Calculated properties

| Formula | Symmetry | Functional | Result |
|---|---|---|---|
| Mg2In | Immm, orthorhombic | r²SCAN | C11 72.4 GPa; C12 27.8 GPa; C13 32.9 GPa; C22 84.9 GPa; C23 27.4 GPa; C33 77.3 GPa |
| ZnWO3F2 | Cmcm, orthorhombic | r²SCAN | Zn 3d PDOS per atom integrated over occupied states 9.9; band center ε_3d − E_VBM of occupied Zn states -3.63 eV; W 5d PDOS per atom integrated over occupied states 3.0; band center ε_5d − E_VBM of occupied W states -4.01 eV; O 2p PDOS per atom integrated over occupied states 4.8; band center ε_2p − E_VBM of occupied O states -2.27 eV |
| Bi3V16O32 | P1, triclinic | r2SCAN+U | C45 2.6 GPa; C46 -14.1 GPa; C56 16.4 GPa |
| CsCuCl2 | R-3m, rhombohedral | r2SCAN+rVV10 | avg. Bader charge (Cs) 0.88 e; avg. Bader charge (Cu) 0.52 e; avg. Bader charge (Cl) -0.70 e |
| Fr2KGa9 | I-4m2 | r²SCAN | ab-plane hole mass 0.18 mₑ; m*h,∥c 0.94 mₑ |
| LaAg3(CN)6·3H2O | P6_3/mcm, hexagonal | r2SCAN+rVV10 | electron effective mass mn* (density of states) 0.94 mₑ; conduction-band effective DOS at room temperature 2.3e+19 cm^-3; splitting between the lowest and second-lowest conduction bands 0.00 eV; mh* 2.0 mₑ; hole DOS effective mass 3.2 mₑ; effective density of states in the valence band at room temperature 1.4e+20 cm^-3 |
| Hf2V3Si4 | P21/c | r²SCAN | interband contribution to ε2 at 3 eV 14; interband contribution to ε2 at 5 eV 10 |
| Y7Au2S2 | Imm2, orthorhombic | r²SCAN | plasma energy ħω_p 2.01 eV; r.m.s. Fermi speed 2.87 ×10⁵ m/s; λ × ρ0 36.8 ×10⁻¹⁶ Ω m²; minimum plasma frequency 1.12 eV; maximum Drude plasma frequency 3.10 eV; product of resistivity and electron mean free path along the most favourable axis 16.2 ×10⁻¹⁶ Ω m² |
| lithium chlorite | P4_2/ncm, tetragonal | r2SCAN+rVV10 | CBM effective mass 1.20 mₑ |
| Li2ScInO4 | P2/m, monoclinic | r²SCAN | electron effective mass mn* (density of states) 0.48 mₑ; conduction-band effective DOS at room temperature 8.5e+18 cm^-3; splitting between the lowest and second-lowest conduction bands 0.83 eV; mh* 2.2 mₑ; hole DOS effective mass 8.1 mₑ; effective density of states in the valence band at room temperature 5.8e+20 cm^-3 |
| La3Pd20Ge6 | Fm-3m, cubic | r²SCAN | volume-normalized absorption cross section of a small nanosphere in water (400–700 nm) 18 μm²/μm³; volume-normalized absorption cross section of a small nanosphere in water (700–1350 nm) 5.9 μm²/μm³ |
| Ba2In3Ga | Cm, monoclinic | r²SCAN | zz component of the Ga electric-field-gradient tensor in its principal axis system 1.28 ×10²¹ V/m²; asymmetry parameter η of the Ga EFG tensor 0.79; magnitude of e²qQ/h at the Ga site 5.30 MHz; highest NQR transition frequency for Ga 2.91 MHz |